AM05 gives RuCo3GeSi3 (space group R3) (-3% biaxial strain in the (0001) plane) a N(E) within ~0.2 eV of E_F of 0.719 states/eV per atom.

r²SCAN predicts that Sc₃Ni₂Ag (space group P4/mmm, tetragonal) has a computed bandgap energy of 0.00 eV.

r²SCAN gives β-CuCNS (space group P6₃mc, hexagonal) (+3.38% shear strain between [0001] and [11-20]) a m_e* of 0.76 m_0.

r²SCAN predicts that Nb₂Mn₃Mo (space group R3̄m, rhombohedral) (remark: doubtful) has a calculated density of 8.410 g/cm³, an average nearest-neighbour interatomic distance of 2.613 Å, a cell parameter a of 5.049 Å, a lattice constant c of 11.98 Å and an average of the 6 shortest interatomic distances from the Mn site of 2.507 Å.

PET-OMAD-S (machine-learned potential) gives Ga₈N₃Sb₅ (space group P3m1, trigonal) (remark: without LO-TO splitting) a highest-frequency Γ mode without LO–TO splitting of 621 cm^-1.

r²SCAN gives Co2Pd2Fe3 (space group I4mm) a magnetic moment per atom of 1.87 Bohr magnetons per atom.

SCAN gives Pd₂Au₃In₃ (space group P6̄2m, hexagonal) (remark: doubtful: it includes the strain energy of another functional's geometry) a ΔE_f of -0.38 eV/atom.

PET-OMat-S (machine-learned potential) predicts that Ce2YMn4Sn4 (space group Immm) has a compression modulus of 58 GPa.

WC predicts that SrNiF₄ (space group Cmcm, orthorhombic) (remark: doubtful) has a m_e* of 1.56 m_0.

r²SCAN predicts that SrAg₂AuGa₄ (space group I4/mmm, tetragonal) (+1.2% uniaxial strain along [001]) has an atomic volume of 20.9 Å³/atom.

HSE gives rhombohedral Lu₆MoO₁₂ (space group R3̄, rhombohedral) (-2% uniaxial strain along [0001]) a computed bandgap energy of 3.34 eV.

HSE predicts that BaCF (space group C2/m) (+4.5% shear strain between [100] and [010]) has a computed bandgap energy of 4.56 eV.

GGA-PBEsol predicts that HfTa₂SiC₄ (space group P3m1, trigonal) has a ΔE_f of -0.01 eV/atom.

HSE predicts that TiCo₂Al₅ (space group P2/m, monoclinic) has an atomic volume of 13.7 Å³/atom.

HSE12s predicts that KTlO (space group C2/m, monoclinic) (+0.8% uniaxial strain along [100]) has a computed bandgap energy of 1.81 eV.

PBEsol+DMFT gives CrTl (space group Fd3̄m, cubic) a largest persistent d-electron local moment in the paramagnet of 4.635 Bohr magnetons and a largest equal-time local magnetic moment of any d shell of 4.679 Bohr magnetons.

HSE predicts that Lu2Pd3ZnSi4 (space group P-4m2) has a compression modulus of 134 GPa.

HSE03 predicts that NiPd2Fe (space group P4/mmm) (+1% biaxial strain in the (001) plane) has a magnetic moment per atom of 1.31 Bohr magnetons per atom.

PET-MAD-S 1.6 (machine-learned potential) predicts that V₂PdAsS₄ (space group P312, trigonal) has a ΔE_f of -0.78 eV/atom.

HSE predicts that Tl₃PoF (space group Pm3̄m, cubic) (remark: doubtful: the gap is so narrow that the bands may be crossed or inverted) has a computed direct band gap of 0.884 eV.

r²SCAN predicts that LiAgIn₂Se₄ (space group C2, monoclinic) has a computed bandgap energy of 1.28 eV.

GGA-PBEsol gives Ti₂FeIrCo₂Al₂ (space group P4̄m2, tetragonal) a magnetic moment per atom of 0.12 Bohr magnetons per atom.

GGA-PBEsol gives VPd₄Au₃ (space group Fmmm, orthorhombic) (-1% biaxial strain in the (001) plane) a magnetic moment per atom of 0.00 Bohr magnetons per atom.

r2SCAN-L gives VPt₃ (space group I4/mmm, tetragonal) (on the lattice of VAg3) a computed bandgap energy of 0.00 eV.

HSE gives Na₂IrF₆ (space group P3̄1m, trigonal) (at 7.5 GPa) (remark: doubtful) a computed bandgap energy of 2.01 eV.

r²SCAN gives PdF₂ (space group Fm3̄m, cubic) a calculated density of 6.546 g/cm³, an average nearest-neighbour interatomic distance of 2.283 Å, a cell parameter a of 5.272 Å and a shortest Pd–X distance (X any atom) of 2.283 Å. Measurements on PdF2 (phase not stated) find a density of 5.8 g/cm³ (293 K).

PBEsol+DMFT predicts that NbSn₂S₂Se₄ (space group C2/m, monoclinic) has a largest persistent d-electron local moment in the paramagnet of 0.179 Bohr magnetons, a largest equal-time local magnetic moment of any d shell of 1.684 Bohr magnetons and a mass enhancement factor of 1.118.

LDA predicts that W₄Ru₅Ag (space group C2/m, monoclinic) (remark: doubtful: it includes the strain energy of another functional's geometry) has a ΔE_f of 0.16 eV/atom.

HISS gives CrBiSe₂ (space group R3̄m, rhombohedral) (on the lattice of CrBiS2) a magnetic moment per atom of 0.00 Bohr magnetons per atom.

HSE06+D3 predicts that Se3S (space group P1) has a cell parameter a of 5.037 Å, a lattice parameter b of 5.224 Å, a lattice constant c of 5.163 Å, a calculated density of 3.628 g/cm³ and an average nearest-neighbour interatomic distance of 2.200 Å.

GGA-PBEsol gives MgScTi4Co6 (space group I4/mmm) (at 5 GPa) a volume change of -3.152 %.

r²SCAN gives CaAgSn₂ (space group P4/nmm, tetragonal) a lowest ω_opt(Γ) (< 0 if imaginary) of 25.10 cm^-1.